With rev-vdW-DF2, we obtain for the dissociation of adsorbed Si3H8 into adsorbed SiH3SiH2 and SiH3 on the Ni/Si-terminated NiSi(111) surface bearing 2.6 PF3 per nm² (1.16 nm² surface supercell) (remark: not checked against measurements; an adsorbed state may be short-lived) a Δ_rE for separately adsorbed species of -1.35 eV.

Calculations on the reaction Al(C2H5)(Cp)* → Al(Cp)* + C2H5* on Al/Ru-terminated RuAl(110) with optB88-vdW//rev-vdW-DF2 (remark: this method puts whole depositions too far uphill; an adsorbate's ring lies on the surface, and has nearly left its metal) yield a Δ_rE for separately adsorbed species of 0.34 eV.

With RPBE//rev-vdW-DF2, we obtain for Si2H6* → 2 SiH3* on Cp-precovered Mo(110) (2.3 Cp/nm²) (1.75 nm² surface supercell) (remark: not checked against measurements; an adsorbed state may be short-lived; it may split as it lands) a Δ_rE for separately adsorbed species of -3.34 eV.

With rev-vdW-DF2//r²SCAN+rVV10, we obtain for the reaction N-AlEt2* + NH3 + NH3 → N-AlEt(NH2)* + C2H6 + NH3 (co-reactant's ligand exchange; following N-H* + AlEt3 → N-AlEt2* + C2H6; the grafted Al is bonded to one N and two NH2 of the surface) on NH2/NH-terminated β-Si3N4(0001) (6.0 and 6.0 nm⁻², respectively) (1.50 nm² surface cell) (remark: not checked against measurements) an E_rxn (non-interacting reactants to non-interacting products) of -0.64 eV, a ΔE_rxn (separated reactants → separated products, best site found) of -1.21 eV, a ΔE (separated reactants → adsorbed products, before desorption) of -1.14 eV and a desorption energy of both gaseous products of 0.50 eV.

With rev-vdW-DF2, we obtain for the elementary reaction cyclo[CH(SiI3)CHCHCHCH]_ads → cyclo[CH(SiI2)CHCHCHCH]_ads + I_ads over Si/Ti-terminated C54-type TiSi2(131) (axis setting a < b < c) (remark: not checked against measurements) a Δ_rE for separately adsorbed species of -2.16 eV.

With HSE06-D3(BJ)//r²SCAN+rVV10 with a ωB97M-V cluster correction, we obtain for the etch step (*Si)SiCl3 → *SiCl + SiCl2(g) (SiCl2 leaving; once the site has reacted with 2 HCl) on (100)-oriented Si0.5Ge0.5 with a 2×1 surface whose dimer atoms each carry one Cl (at the Si whose 2.04 Å and 2.38 Å bonds rupture, initially bound to Cl at 2.04, 2.04 and 2.04 Å and to Si at 2.38 Å, lateral cell area 1.22 nm²) (remark: r2SCAN+rVV10 missed its lab check on desorption; includes the strain of a crowded layer; may include the relief of strain in an etched pit; one random arrangement of the alloy) a reaction energy (products separated) of 1.38 eV and a desorption energy of the gas-phase product of 0.29 eV.

With r²SCAN+rVV10//rev-vdW-DF2, we obtain for CH2CHCH(a) → CHCHCH(a) + H(a) on the Ir(100) facet (remark: not checked against measurements) a Δ_rE for separately adsorbed species of -0.63 eV.

Calculations on Al(CH3CH(CH2)CH3)3I(a) → Al(CH3CH(CH2)CH3)3(a) + I(a) on Al/Cu-terminated η2-CuAl(001) in the b < c < a setting with optB88-vdW//rev-vdW-DF2 (remark: this method puts whole depositions too far uphill; a pose with a barely broken bond is lower) yield a Δ_rE for separately adsorbed species of -0.31 eV.